At the r2SCAN on HSE06 geometries level, nitrogen at the oxygen position (N_{O}) in rock-salt magnesium oxide (charge +2, spin 1/2, about C2v symmetry, nucleus: Mg with 6 O at 2.04 to 2.29 Å, 3.06 Å from the atom with the most spin, mean of 2 alike) (remark: this charge is never the stable one) shows a magnesium-25 quadrupole coupling constant eQV_zz/h of 5.98 MHz and an integrated spin magnetization in the atom's Voronoi volume of 0.005 electrons.

According to HSE06 ΔSCF on r2SCAN+rVV10 geometries, an N atom (in C6H16NSi; bonded to 2 C and Si, and to Si of the surface) of reacted SiH3(NiPr2) (split into C6H16NSi (on Si) and H (on Si)) on bare (100)-oriented silicon surface with asymmetric dimers in a primitive (2×2) pattern (at a coverage of 0.85/nm²) (remark: not checked against measurements; other products may be lower) has a N 1s binding energy shift relative to N bonded to 2 C and Si in gas-phase SiH3(NiPr2) of 1.45 eV.

According to harmonic transition-state theory on r2SCAN+rVV10//rev-vdW-DF2, H2* → 2 H* on H-precovered Ru(0001) (7.9 H/nm²) (surface cell area 1.02 nm²) (remark: the same calculation in rev-vdW-DF2 missed its lab check on clean surfaces' barriers) has a log10 of the rate constant of the forward reaction in s⁻¹ at 200 °C of 12.7, a log10 of the rate constant of the forward reaction in s⁻¹ at 300 °C of 12.9, a log10 of the rate constant of the forward reaction in s⁻¹ at 400 °C of 13.0, a base-10 logarithm of the per-site reverse rate constant in s⁻¹ at 300 °C and unit coverages of 6.7 and a log10 of the reactive sticking coefficient at 300 °C, neglecting site blocking by the layer of 0.0.

At the r2SCAN+rVV10//rev-vdW-DF2 level, the reaction MoO(NH3)* → MoO* + NH3* on Mo/N-terminated β-Mo2N(001) (remark: the same calculation in rev-vdW-DF2 missed its lab check) shows an intrinsic activation energy of the surface step, from the adsorbed reactant of 1.19 eV.

According to PBEsol on r2SCAN geometries, ruthenium at the nitrogen position (Ru_{N}) in Ta4N3 (#139) (chemically ordered alloy, lowest inequivalent site, X-rich limits defined by the pure elements or by vacancies becoming spontaneous, ignoring other phases) (remark: not checked against measurements) has a Ru impurity formation energy in the Ta-rich limit, referenced to bulk Ru of 5.86 eV and a Ru impurity formation energy in the N-rich limit, referenced to bulk Ru of 7.21 eV.

At the BEEF-vdW on rescaled rev-vdW-DF2 geometries level, the (110) face of tantalum with one silver atom incorporated substitutionally in its first atomic layer (remark: the same calculation in rev-vdW-DF2 missed its lab check on pure metals) shows an E_f(Ag_Ta) with respect to solid Ag and Ta of 0.03 eV and a seg. energy (ref. like site at depth 4.6 Å, negative favors this site) of -0.88 eV.

According to r2SCAN+rVV10, the reaction AlH2* + F* + H2(g) → AlH3* + HF(g) at a top Al atom (originally bonded to 3 O and 3 F) on fluorinated α-phase Al2O3(0001) with 15.3 F per square nanometre (1.37 nm² surface cell) (remark: not checked against measurements) has a ΔE_rxn for the ligand-uptake step of 2.20 eV.

According to ωB97M-V/SMD//B3LYP-D4 with no outer waters, the aqueous conversion of [PbCl(OH)(H2O)2] (seesaw, singlet) to [PbCl(OH)(H2O)] (trigonal pyramidal, singlet) (mass-balanced with liquid-phase water) (remark: not checked against measurements) has a ΔG°(25 °C) of -6.4 kJ/mol.